Computed values

When Sb2Se2Te [R-3m] (+1% biaxial strain in the (0001) plane, indexed on the ordered cell) is calculated with PBE+D3(BJ), the calculated HOMO-LUMO gap is 0.115 eV.
When a neutral vacant In site in InAlPAs [R3m] (supercell of 28 atoms) is calculated with DFT-PBE (remark: doubtful: the moment doesn't fit the electron count, so bands are partly filled on this k-mesh), the M_tot per cell is 0.780 μ_B and the max. atomic spin moment ms is 0.218 μ_B.